1. FeAl (Imma): DFT-r2SCAN interband ε2 (0.5 eV) 51, interband ε2 (0.75 eV) 42, interband ε2 (1 eV) 43, interband ε2 (1.25 eV) 31, interband ε2 (1.5 eV) 23, interband ε2 (2 eV) 15